Computed values

We ran r2SCAN+rVV10 on Be and Ge co-doped wurtzite GaN (4.17% and 4.17% of cation sites, respectively) (zero external stress, random alloy modelled by one Ga<sub>44</sub>Be<sub>2</sub>Ge<sub>2</sub>N<sub>48</sub> SQS) (remark: not checked against measurements) and found that its clamped static relative permittivity perpendicular to the c axis is 9.62 and its clamped static relative permittivity along the c axis is 10.63. We ran DFT-HSE06 on Co-doped wurtzite ZnO with Co on 8.33% of cation sites (zero external stress, random alloy modelled by one Zn<sub>44</sub>Co<sub>4</sub>O<sub>48</sub> SQS) (remark: not checked against measurements) and found that its clamped static relative permittivity perpendicular to the c axis is 8.09 and its clamped static relative permittivity along the c axis is 8.99. When Cd-doped wurtzite ZnO with Cd on 8.33% of cation sites ((0001) film, biaxial strain ε = -1%, one quasi-random cation arrangement in a Zn<sub>44</sub>Cd<sub>4</sub>O<sub>48</sub> cell) is calculated with DFT-PBEsol (remark: not checked against measurements; the gap is narrow, which makes responses unsure), the clamped static relative permittivity perpendicular to the c axis is 10.44 and the clamped static relative permittivity along the c axis is 11.20. We ran DFT (LDA) on Cd-doped wurtzite ZnS with Cd on 8.33% of cation sites (zero external stress, random alloy modelled by one Zn<sub>44</sub>Cd<sub>4</sub>S<sub>48</sub> SQS) (remark: not checked against measurements) and found that its clamped static relative permittivity perpendicular to the c axis is 8.59, its clamped static relative permittivity along the c axis is 9.10, its ion-clamped dielectric constant perpendicular to c is 6.11 and its extraordinary component of the high-frequency dielectric tensor, E ∥ c is 6.24. We ran DFT-HSE06 on Fe-doped wurtzite AlN with Fe on 25% of cation sites (zero external stress, random alloy modelled by one Al<sub>36</sub>Fe<sub>12</sub>N<sub>48</sub> SQS) (remark: an electronic state is unsure) and found that its clamped static relative permittivity perpendicular to the c axis is 9.00 and its clamped static relative permittivity along the c axis is 10.75.